Simulation summary

Pb4SSe2Te [Cmmm]; r²SCAN; shear modulus (Hill average) 28.73 GPa; Young's modulus (Hill average) 72.38 GPa; Poisson's ratio (Hill average) 0.260; longitudinal speed of sound in a polycrystal 3.341 km/s; transverse speed of sound in a polycrystal 1.903 km/s
Ba2SrS3 [Immm]; MACE-MPA-0 (machine-learned potential); shear modulus (Hill average) 27.19 GPa; Young's modulus (Hill average) 67.62 GPa; Poisson's ratio (Hill average) 0.243; longitudinal speed of sound in a polycrystal 4.489 km/s; transverse speed of sound in a polycrystal 2.615 km/s; elastic Debye temperature 272.3 K
Y2Ag2Te [P-6m2]; MACE-MPA-0 (machine-learned potential); shear modulus (Hill average) 22.76 GPa; Young's modulus (Hill average) 60.47 GPa; elastic constant C11 96.45 GPa; elastic constant C12 53.45 GPa; elastic constant C13 37.94 GPa; elastic constant C33 82.60 GPa
Ca3Al [P-6m2]; MACE-MPA-0 (machine-learned potential); shear modulus (Hill average) 6.38 GPa; Young's modulus (Hill average) 17.35 GPa; elastic constant C11 26.05 GPa; elastic constant C12 20.45 GPa; elastic constant C13 11.24 GPa; elastic constant C33 48.62 GPa